Simulation summary

- hydroxylated hexagonal La2O3(0001), with 10.0 OH per nm², reaction [C4H9S]* + MoCl5 → Cl* + [C4H9S]MoCl4 at a full inhibitor layer of butanethiol (bound by BuSH + OH* → C4H9S* + H2O; 5.8 per nm²), 1.20 nm² cell: r2SCAN+rVV10 (remark: an unconfirmed saddle; the slab has a lower form; the surface has many forms, and lower ones may exist) Bader charge on the reacting La atom in the transition state 2.09 e, Bader charge on the reacting S atom in the transition state -0.67 e, Bader charge on the reacting Mo atom in the transition state 1.85 e, Bader charge on the reacting Cl atom in the transition state -0.66 e
- α-cristobalite SiO$_2$(101) at a coverage of 4.9 Cl nm⁻², MoOCl4 adsorbed, lateral cell area: 1.63 nm²: transition-state theory on HSE06-D3(BJ)//r2SCAN+rVV10 (remark: not checked against measurements) log10 of the first-order rate constant for molecular desorption in s⁻¹ at 150 °C 11.0, log10 of the first-order rate constant for molecular desorption in s⁻¹ at 250 °C 12.1, log10 of the first-order rate constant for molecular desorption in s⁻¹ at 350 °C 12.8